Calculated properties

Crystal	Symmetry	Case	Method	Remark	Principal ¹⁴N hyperfine value (smallest in size) [MHz]	Principal ¹⁴N hyperfine value (middle in size) [MHz]	Principal ¹⁴N hyperfine value (largest in size) [MHz]	Core-polarization part of the isotropic ¹⁴N hyperfine coupling [MHz]
beta-Si3N4	P63/m	Cr on Si's site, charge +1, spin 1/2, about Cs symmetry, nucleus: N with 2 Si at 1.76 to 1.77 Å and 1 Cr at 1.77 Å, 1.77 Å from the atom with the most spin, mean of 3 alike	HSE	-	-4.24	-8.13	-16.9	4.43
hexagonal GaN	-	Li(Ga) defect, charge 0, spin 1, about Cs symmetry, nucleus: N with 3 Ga at 1.89 to 1.91 Å and 1 Li at 1.91 Å, 3.4 Å from the atom with the most spin, mean of 2 alike	HSE	-	0.78	1.42	5.01	-1.54
wurtzite AlN	P63mc, hexagonal	C(N)-V(N) complex, charge +3, spin 1/2, about Cs symmetry, nucleus: N with 4 Al at 1.81 to 1.92 Å, 3.05 Å from the atom with the most spin, mean of 2 alike	HSE	-	0.00	-0.07	2.46	-0.66
sinoite (N2OSi2)	-	N(O) defect, charge +1, spin 1, about Cs symmetry, nucleus: N with 2 Si at 1.77 Å, part of the defect and with the most spin	HSE	HSE06, which gave the structure, may spread the hole too far	-16.7	40.5	42.6	-38.3